Relaxed structures from a DFT study of Mo on Si's site at the 90° Shockley partial in Si (Fd-3m)

They can include metastable forms and reference structures, such as a clean host or a free molecule. Learned potentials proposed many of the starting structures, and made any amorphous part.

The defect in the dipole's cell (MoSi575, charge -2), relaxed in r2SCAN:
576
Lattice="18.8602 -18.9094 0.0129 21.0645 18.9094 -0.0214 0 0 15.3992" pbc="T T T"
Si 19.637 -16.153 0.028
Si 21.824 -15.354 0.023
Si 15.07 -13 0.029
Si 21.732 -12.999 0.015
Si 17.29 -12.203 0.023
Si 23.915 -12.174 0.008
Si 10.549 -9.876 0.029
Si 17.263 -9.838 0.016
Si 12.783 -9.057 0.006
Si 19.488 -9.052 0.01
Si 19.524 -6.691 0.007
Si 8.257 -5.885 0.016
Si 15.07 -5.897 0.005
Si 21.752 -5.9 0
Si 8.184 -3.512 0.002
Si 15.171 -3.531 0.002
Si 21.865 -3.54 0
Si 3.672 -2.758 0.025
Si 17.446 -2.755 0.001
Si 17.746 -0.405 0.009
Si 36.686 -0.405 0.005
Si 1.081 0.394 0.041
Si 19.986 0.398 -0.005
Si 20.268 2.749 0.004
Si 27.052 2.678 -0.005
Si 34.014 2.705 0.034
Si 7.342 2.791 0.001
Si 13.748 2.896 0.01
Si 22.521 3.541 0.012
Si 36.219 3.547 0.023
Si 15.957 3.608 0
Si 29.367 5.805 0.045
Si 16.016 5.944 -0.004
Si 22.622 5.901 0.006
Si 31.609 6.631 0.021
Si 18.226 6.717 -0.003
Si 24.868 6.673 0.018
Si 24.893 9.041 0.009
Si 18.241 9.065 -0.005
Si 27.129 9.825 0.025
Si 20.451 9.854 -0.005
Si 13.826 12.146 -0.012
Si 20.411 12.211 -0.008
Si 27.1 12.201 0.008
Si 22.622 12.997 -0.003
Si 22.526 15.356 -0.004
Si 3.347 -0.398 0.088
Si 7.632 0.427 0.074
Si 29.358 3.406 0.08
Si 13.352 0.614 0.26
Si 11.139 0.617 1.254
Mo 31.205 -1.45 1.532
Si 31.536 -3.814 1.716
Si 11.721 -3.426 1.807
Si 33.63 -2.764 1.843
Si 10.581 2.869 1.756
Si 18.425 -12.986 1.946
Si 25.023 -12.961 1.919
Si 20.631 -12.196 1.938
Si 13.898 -9.857 1.939
Si 20.601 -9.839 1.932
Si 27.181 -9.822 1.893
Si 16.136 -9.057 1.943
Si 29.396 -9.096 1.908
Si 22.809 -9.039 1.927
Si 29.357 -6.777 1.907
Si 16.171 -6.682 1.941
Si 22.844 -6.688 1.922
Si 9.435 -6.64 1.936
Si 31.564 -6.075 1.943
Si 18.418 -5.903 1.933
Si 25.059 -5.905 1.907
Si 11.687 -5.825 1.873
Si 25.175 -3.554 1.904
Si 18.528 -3.54 1.934
Si 27.404 -2.802 1.912
Si 14.06 -2.7 1.906
Si 20.78 -2.749 1.922
Si 27.818 -0.47 1.901
Si 21.063 -0.397 1.91
Si 33.341 -0.419 1.862
Si 23.338 0.385 1.864
Si 37.713 0.409 1.936
Si 23.636 2.736 1.924
Si 4.076 2.76 1.938
Si 16.974 2.757 1.929
Si 19.2 3.549 1.93
Si 25.933 3.479 1.933
Si 6.227 3.606 1.905
Si 12.715 3.734 1.914
Si 32.735 5.807 1.947
Si 19.299 5.905 1.923
Si 25.997 5.858 1.933
Si 12.736 6.042 1.918
Si 14.95 6.747 1.919
Si 21.525 6.698 1.928
Si 8.341 6.766 1.854
Si 28.268 9.022 1.949
Si 14.949 9.075 1.918
Si 21.553 9.059 1.923
Si 23.78 9.845 1.93
Si 17.146 9.862 1.917
Si 17.099 12.207 1.913
Si 23.75 12.211 1.925
Si 19.294 13 1.915
Si 25.975 13.008 1.932
Si 19.188 15.351 1.905
Si 21.38 16.146 1.918
Si 21.081 18.508 1.938
Si 16.324 -16.14 1.96
Si 18.524 -15.343 1.955
Si 13.904 -12.246 1.954
Si 9.432 -9.045 1.953
Si 4.829 -3.535 1.953
Si 7.054 -2.707 1.96
Si 14.535 -0.372 2.006
Si 4.479 0.413 2.007
Si 16.754 0.402 1.957
Si 32.752 3.4 1.963
Si 28.259 6.622 1.978
Si 6.793 -0.34 2.11
Si 30.422 2.671 2.077
Si 30.009 0.381 2.589
Si 11.237 -0.342 3.462
Si 9.471 3.685 3.692
Si 23.905 -9.833 3.848
Si 26.105 -9.036 3.825
Si 26.127 -6.699 3.833
Si 12.794 -6.63 3.829
Si 21.752 -5.9 3.844
Si 28.337 -5.947 3.834
Si 28.453 -3.617 3.824
Si 21.869 -3.545 3.839
Si 34.707 -3.548 3.805
Si 24.101 -2.759 3.825
Si 10.659 -2.649 3.754
Si 30.509 -2.467 3.787
Si 24.349 -0.407 3.804
Si 26.592 0.339 3.762
Si 34.381 0.377 3.808
Si 13.69 2.784 3.82
Si 22.534 3.537 3.847
Si 15.907 3.557 3.848
Si 15.994 5.909 3.843
Si 22.634 5.902 3.848
Si 9.452 6.01 3.756
Si 18.21 6.694 3.844
Si 11.644 6.779 3.839
Si 18.232 9.046 3.836
Si 11.636 9.1 3.838
Si 24.911 9.056 3.85
Si 13.85 9.835 3.845
Si 20.442 9.843 3.845
Si 20.403 12.2 3.839
Si 15.988 13.008 3.827
Si 22.613 12.987 3.846
Si 22.509 15.345 3.84
Si 18.044 16.152 3.809
Si 19.65 -16.141 3.88
Si 21.836 -15.337 3.876
Si 15.076 -12.997 3.875
Si 21.741 -12.984 3.864
Si 17.297 -12.204 3.87
Si 23.933 -12.181 3.854
Si 10.55 -9.868 3.877
Si 17.269 -9.841 3.863
Si 19.493 -9.054 3.857
Si 12.779 -9.027 3.856
Si 19.528 -6.695 3.852
Si 15.056 -5.868 3.864
Si 8.321 -5.805 3.87
Si 15.132 -3.492 3.867
Si 8.309 -3.39 3.857
Si 3.648 -2.767 3.869
Si 17.427 -2.742 3.86
Si 3.336 -0.404 3.879
Si 17.734 -0.394 3.916
Si 36.642 -0.394 3.853
Si 1.105 0.408 3.861
Si 13.435 0.426 3.897
Si 20.007 0.396 3.868
Si 20.282 2.749 3.851
Si 27.021 2.68 3.886
Si 34.007 2.732 3.873
Si 7.297 2.893 3.857
Si 36.224 3.55 3.861
Si 29.361 5.831 3.944
Si 31.613 6.642 3.875
Si 24.882 6.679 3.852
Si 27.151 9.857 3.865
Si 13.82 12.165 3.871
Si 27.144 12.25 3.852
Si 29.348 3.44 4.014
Si 7.704 0.602 4.126
Si 29.751 -0.442 4.803
Si 9.91 0.607 5.124
Si 10.449 2.852 5.623
Si 27.201 -9.813 5.743
Si 31.527 -3.54 5.666
Si 11.712 -3.434 5.74
Si 27.325 -2.869 5.738
Si 27.584 -0.554 5.666
Si 12.663 3.586 5.746
Si 12.706 5.932 5.747
Si 8.36 6.76 5.704
Si 17.098 12.186 5.737
Si 19.177 15.351 5.736
Si 16.309 -16.148 5.811
Si 18.514 -15.351 5.807
Si 18.419 -12.992 5.799
Si 25.028 -12.938 5.791
Si 13.948 -12.195 5.8
Si 20.627 -12.202 5.791
Si 13.92 -9.822 5.781
Si 20.593 -9.847 5.784
Si 22.8 -9.052 5.772
Si 9.43 -9.047 5.803
Si 16.154 -9.041 5.786
Si 29.403 -9.038 5.769
Si 16.185 -6.675 5.778
Si 22.824 -6.706 5.77
Si 29.403 -6.712 5.766
Si 9.433 -6.647 5.794
Si 18.429 -5.901 5.776
Si 25.033 -5.93 5.757
Si 31.579 -5.89 5.765
Si 11.681 -5.831 5.768
Si 4.814 -3.553 5.784
Si 25.117 -3.597 5.758
Si 18.542 -3.543 5.772
Si 33.687 -2.763 5.765
Si 7.024 -2.71 5.774
Si 14.02 -2.695 5.815
Si 20.794 -2.748 5.766
Si 21.089 -0.399 5.78
Si 33.409 -0.405 5.764
Si 4.318 0.409 5.832
Si 16.597 0.406 5.838
Si 23.336 0.396 5.76
Si 37.748 0.407 5.763
Si 16.962 2.748 5.773
Si 23.616 2.748 5.781
Si 4.081 2.775 5.788
Si 19.197 3.54 5.771
Si 25.892 3.515 5.784
Si 32.874 3.537 5.825
Si 6.238 3.634 5.8
Si 19.299 5.9 5.768
Si 25.98 5.885 5.787
Si 32.792 5.902 5.799
Si 14.917 6.703 5.765
Si 21.528 6.688 5.772
Si 28.231 6.671 5.833
Si 14.931 9.045 5.764
Si 21.554 9.05 5.768
Si 28.257 9.053 5.803
Si 17.135 9.838 5.753
Si 23.781 9.833 5.775
Si 23.746 12.199 5.768
Si 19.291 12.995 5.759
Si 25.969 12.991 5.776
Si 21.378 16.147 5.758
Si 21.133 18.516 5.777
Si 6.527 -0.374 5.888
Si 14.273 -0.334 5.941
Si 30.65 2.725 5.945
Si 31.247 0.442 6.303
Si 9.816 -0.374 7.309
Si 10.408 -2.682 7.598
Si 26.691 0.361 7.639
Si 9.468 3.68 7.581
Si 9.445 6.004 7.629
Si 19.644 -16.148 7.733
Si 21.831 -15.346 7.726
Si 15.072 -12.996 7.731
Si 21.742 -12.988 7.716
Si 17.293 -12.201 7.726
Si 23.926 -12.157 7.708
Si 10.548 -9.865 7.733
Si 17.263 -9.836 7.717
Si 23.903 -9.814 7.7
Si 12.784 -9.051 7.708
Si 19.488 -9.051 7.709
Si 26.11 -9.028 7.67
Si 12.814 -6.667 7.68
Si 19.521 -6.691 7.706
Si 26.134 -6.687 7.68
Si 8.257 -5.886 7.718
Si 15.07 -5.895 7.705
Si 21.747 -5.9 7.697
Si 28.345 -5.91 7.69
Si 28.398 -3.562 7.698
Si 34.797 -3.62 7.657
Si 8.184 -3.512 7.702
Si 15.172 -3.529 7.701
Si 21.857 -3.542 7.697
Si 3.669 -2.759 7.72
Si 17.446 -2.755 7.697
Si 24.092 -2.752 7.682
Si 30.613 -2.811 7.714
Si 17.751 -0.406 7.704
Si 24.407 -0.404 7.682
Si 36.722 -0.404 7.691
Si 19.991 0.398 7.686
Si 34.507 0.371 7.661
Si 20.269 2.749 7.701
Si 27.016 2.71 7.699
Si 7.344 2.793 7.7
Si 13.751 2.893 7.707
Si 22.521 3.54 7.706
Si 36.226 3.548 7.729
Si 15.961 3.601 7.694
Si 16.021 5.936 7.685
Si 22.622 5.9 7.704
Si 31.608 6.644 7.725
Si 18.228 6.717 7.69
Si 24.868 6.671 7.715
Si 11.649 6.75 7.664
Si 24.893 9.04 7.707
Si 11.644 9.074 7.661
Si 18.242 9.067 7.682
Si 27.129 9.825 7.731
Si 13.841 9.862 7.674
Si 20.453 9.852 7.69
Si 13.806 12.207 7.675
Si 20.412 12.209 7.685
Si 27.1 12.201 7.711
Si 16.012 12.957 7.664
Si 22.624 12.995 7.693
Si 22.52 15.354 7.686
Si 18.095 16.14 7.675
Si 3.357 -0.397 7.798
Si 1.097 0.399 7.762
Si 7.633 0.429 7.775
Si 34.015 2.71 7.751
Si 29.33 3.441 7.797
Si 29.357 5.833 7.751
Si 13.356 0.611 7.958
Si 31.153 -0.601 8.43
Si 11.142 0.616 8.95
Si 33.345 -0.607 9.432
Si 11.721 -3.426 9.507
Si 10.584 2.867 9.452
Si 18.42 -12.992 9.648
Si 25.027 -12.959 9.618
Si 20.628 -12.199 9.639
Si 13.891 -9.867 9.64
Si 20.597 -9.843 9.631
Si 27.188 -9.818 9.589
Si 16.13 -9.064 9.643
Si 29.405 -9.092 9.599
Si 22.804 -9.042 9.626
Si 29.397 -6.773 9.595
Si 16.165 -6.688 9.641
Si 22.834 -6.691 9.621
Si 9.433 -6.64 9.639
Si 18.411 -5.907 9.632
Si 25.049 -5.908 9.606
Si 11.686 -5.826 9.575
Si 31.564 -3.683 9.64
Si 25.14 -3.556 9.608
Si 18.518 -3.543 9.633
Si 33.747 -2.904 9.609
Si 20.767 -2.751 9.62
Si 27.356 -2.785 9.631
Si 14.061 -2.701 9.607
Si 21.028 -0.396 9.624
Si 27.623 -0.429 9.628
Si 23.285 0.395 9.594
Si 23.62 2.741 9.63
Si 4.079 2.76 9.639
Si 16.976 2.755 9.627
Si 19.202 3.549 9.629
Si 25.915 3.496 9.647
Si 6.23 3.608 9.605
Si 12.717 3.731 9.61
Si 32.717 5.792 9.646
Si 19.299 5.906 9.62
Si 25.987 5.869 9.641
Si 12.739 6.038 9.61
Si 14.954 6.739 9.602
Si 21.526 6.696 9.628
Si 8.344 6.769 9.551
Si 14.953 9.067 9.588
Si 21.552 9.058 9.621
Si 23.78 9.843 9.629
Si 17.151 9.853 9.608
Si 17.109 12.195 9.603
Si 23.749 12.209 9.624
Si 19.302 12.992 9.611
Si 25.974 13.008 9.633
Si 19.204 15.343 9.602
Si 21.39 16.143 9.614
Si 21.069 18.502 9.646
Si 16.317 -16.152 9.667
Si 18.519 -15.349 9.658
Si 13.892 -12.26 9.655
Si 9.429 -9.046 9.659
Si 31.59 -6.007 9.657
Si 4.826 -3.535 9.651
Si 7.053 -2.708 9.658
Si 14.54 -0.373 9.705
Si 4.486 0.413 9.714
Si 16.76 0.4 9.656
Si 37.687 0.394 9.656
Si 32.727 3.377 9.667
Si 28.255 6.614 9.698
Si 28.267 9.018 9.659
Si 6.797 -0.34 9.812
Si 30.38 2.637 9.778
Si 29.825 0.328 10.096
Si 11.238 -0.341 11.16
Si 9.472 3.68 11.388
Si 23.888 -9.854 11.546
Si 26.087 -9.072 11.522
Si 26.09 -6.745 11.528
Si 12.79 -6.639 11.53
Si 28.304 -6.043 11.517
Si 21.74 -5.907 11.544
Si 28.33 -3.736 11.525
Si 21.843 -3.551 11.54
Si 24.066 -2.763 11.528
Si 10.659 -2.648 11.454
Si 24.296 -0.409 11.534
Si 36.53 -0.421 11.53
Si 34.197 0.308 11.486
Si 26.516 0.356 11.512
Si 13.69 2.785 11.519
Si 15.908 3.556 11.544
Si 15.995 5.908 11.534
Si 9.452 6.003 11.451
Si 18.21 6.694 11.543
Si 11.644 6.768 11.532
Si 18.232 9.046 11.537
Si 11.639 9.085 11.528
Si 13.864 9.787 11.523
Si 20.442 9.841 11.545
Si 13.847 12.098 11.529
Si 20.403 12.198 11.541
Si 16.014 12.951 11.54
Si 22.613 12.985 11.546
Si 22.512 15.342 11.541
Si 18.102 16.144 11.528
Si 19.645 -16.149 11.581
Si 21.831 -15.346 11.575
Si 15.054 -13.025 11.575
Si 21.733 -12.995 11.563
Si 17.278 -12.222 11.57
Si 23.925 -12.197 11.552
Si 10.543 -9.886 11.579
Si 17.257 -9.856 11.562
Si 19.482 -9.065 11.556
Si 12.771 -9.041 11.558
Si 19.517 -6.704 11.551
Si 15.052 -5.874 11.565
Si 8.32 -5.805 11.571
Si 34.815 -3.618 11.56
Si 15.129 -3.496 11.569
Si 8.308 -3.39 11.557
Si 30.46 -2.853 11.557
Si 3.65 -2.768 11.567
Si 17.423 -2.744 11.563
Si 3.33 -0.407 11.579
Si 17.726 -0.394 11.626
Si 1.094 0.4 11.565
Si 13.437 0.427 11.595
Si 19.996 0.398 11.586
Si 26.998 2.684 11.598
Si 33.966 2.679 11.572
Si 20.277 2.751 11.556
Si 7.298 2.889 11.555
Si 22.53 3.54 11.557
Si 36.191 3.517 11.56
Si 22.631 5.905 11.554
Si 31.599 6.616 11.581
Si 24.878 6.683 11.562
Si 24.908 9.059 11.554
Si 27.149 9.858 11.569
Si 27.142 12.251 11.554
Si 29.358 5.774 11.654
Si 7.709 0.6 11.827
Si 29.348 3.357 11.766
Si 29.959 -0.633 12.316
Si 9.913 0.608 12.824
Si 27.718 -0.631 13.239
Si 31.609 -3.769 13.325
Si 10.45 2.852 13.323
Si 27.19 -9.839 13.441
Si 31.607 -6.063 13.449
Si 11.71 -3.435 13.44
Si 27.282 -2.914 13.43
Si 37.674 0.386 13.444
Si 12.663 3.586 13.446
Si 12.705 5.931 13.448
Si 8.355 6.74 13.401
Si 16.293 -16.162 13.506
Si 18.5 -15.362 13.502
Si 18.409 -13.003 13.496
Si 25.021 -12.95 13.49
Si 13.917 -12.236 13.499
Si 20.617 -12.213 13.489
Si 13.905 -9.853 13.48
Si 20.583 -9.857 13.482
Si 9.429 -9.053 13.502
Si 16.141 -9.059 13.485
Si 22.79 -9.066 13.471
Si 29.397 -9.079 13.463
Si 29.39 -6.763 13.458
Si 9.433 -6.65 13.493
Si 16.178 -6.688 13.478
Si 22.81 -6.719 13.468
Si 25.017 -5.953 13.453
Si 18.424 -5.909 13.478
Si 11.68 -5.833 13.467
Si 4.813 -3.553 13.485
Si 25.077 -3.617 13.451
Si 18.536 -3.548 13.475
Si 20.787 -2.751 13.474
Si 33.7 -2.806 13.456
Si 7.024 -2.711 13.474
Si 14.019 -2.695 13.516
Si 33.312 -0.471 13.519
Si 21.085 -0.401 13.498
Si 4.319 0.405 13.528
Si 16.59 0.411 13.544
Si 23.335 0.395 13.496
Si 23.616 2.748 13.49
Si 4.079 2.769 13.487
Si 16.958 2.754 13.476
Si 32.803 3.436 13.524
Si 19.193 3.543 13.476
Si 25.893 3.513 13.505
Si 6.236 3.626 13.498
Si 32.757 5.827 13.498
Si 19.295 5.903 13.471
Si 25.98 5.882 13.495
Si 14.921 6.691 13.462
Si 21.524 6.691 13.476
Si 28.237 6.653 13.534
Si 14.939 9.026 13.459
Si 28.259 9.041 13.499
Si 21.551 9.052 13.471
Si 17.14 9.827 13.463
Si 23.778 9.835 13.479
Si 17.104 12.172 13.465
Si 23.744 12.2 13.471
Si 19.294 12.993 13.464
Si 25.967 12.992 13.476
Si 19.204 15.35 13.46
Si 21.395 16.145 13.467
Si 21.087 18.507 13.461
Si 6.528 -0.375 13.586
Si 14.268 -0.332 13.644
Si 30.625 2.453 13.692
Si 31.12 0.031 14.275
Si 9.817 -0.373 15.01
Si 30.542 -3.004 15.159
Si 10.408 -2.682 15.297
Si 26.863 0.307 15.29
Si 9.467 3.677 15.283
Si 9.443 6 15.332
Si 23.886 -9.837 15.399
Si 26.089 -9.066 15.367
Si 12.814 -6.671 15.378
Si 26.098 -6.737 15.375
Si 28.302 -5.99 15.375
Si 28.344 -3.674 15.364
Si 34.773 -3.596 15.379
Si 24.104 -2.753 15.388
Si 24.511 -0.416 15.362
Si 34.464 0.365 15.365
Si 11.647 6.745 15.368
Si 11.642 9.068 15.368
Si 13.855 9.817 15.382
Si 16.005 12.971 15.38
Si 18.083 16.143 15.376
